First-principles data

With revPBE, we obtain for tetragonal IrPd2NiGe2 in P4/nmm, #129 a N(E) within ~0.4 eV of E_F of 0.423 states/eV per atom.
With PBE, we obtain for hexagonal TaSnS2 in P63/mmc, #194 (remark: doubtful) a N(E) within ~0.4 eV of E_F of 0.335 states/eV per atom.
With PBEsol, we obtain for the point defect Mg(Li) in tetragonal InLiO in P4/mmm, #123 (doped with 25% magnesium, biaxially strained by -1.5% in the ordered crystal's own (001) plane) a N(E) within ~0.4 eV of E_F of 0.146 states/eV per atom.
Calculations on the neutral point defect P(Br) (2-fold site) in tetragonal Sc2PBr3 in P4/mmm, #123 (periodic cell with 24 atoms) with LDA yield a N(E) within ~0.4 eV of E_F of 0.329 states/eV per atom.
Calculations on the neutral point defect F(i) in orthorhombic MoB4 in Immm, #71 (periodic cell with 25 atoms) with LDA yield a N(E) within ~0.4 eV of E_F of 0.161 states/eV per atom.
With r2SCAN, we obtain for Pb substituting for Ta (site 1 of 2) in Hf2Ta3NbC6 in P2/m (1 in 6) a N(E) within ~0.4 eV of E_F of 0.258 states/eV per atom.
With rSCAN, we obtain for the neutral point defect V(Sc) in hexagonal ScAuGe in P63mc, #186 (periodic cell with 36 atoms) a N(E) within ~0.4 eV of E_F of 0.227 states/eV per atom.
Calculations on rhombohedral Pt3CuAl4 in R3, #146 with PBE (remark: doubtful: the average over energy may be far from the value at the Fermi level itself, and can even change the other way) yield a N(E) within ~0.4 eV of E_F of 0.217 states/eV per atom.
Calculations on PdGe in P213 with PW91 (remark: doubtful: the average over energy may be far from the value at the Fermi level itself, and can even change the other way) yield a N(E) within ~0.4 eV of E_F of 0.345 states/eV per atom.
Calculations on Ge substituting for Si in SrAg2Si2 in I4/mmm (1 in 10) with PBE yield a N(E) within ~0.4 eV of E_F of 0.314 states/eV per atom.
Calculations on monoclinic TaSi3C2Ge2 in Pm, #6 with PBE yield a N(E) within ~0.4 eV of E_F of 0.208 states/eV per atom.
Calculations on the point defect Ta(Ti) in monoclinic ordered Hf0.25Zr0.25Ti0.5Si2 in Cm, #8 (site fraction 1/4) with LDA yield a N(E) within ~0.4 eV of E_F of 0.325 states/eV per atom.